Calculations on a (0 0 1) slab of Pd₂AsSe [P2₁/c, monoclinic] (14.2 Å thick) with r2SCAN yield a workfunction of 5.06 eV. Calculations on a Cl dopant on a N site (next to 6 Hf) in ZrHf₃CN₂ [R3m, rhombohedral] (on 1 of 8 sublattice sites) with HSE06 (remark: doubtful: it includes the strain energy of another functional's geometry) yield an energy of substitution of 3.75 eV.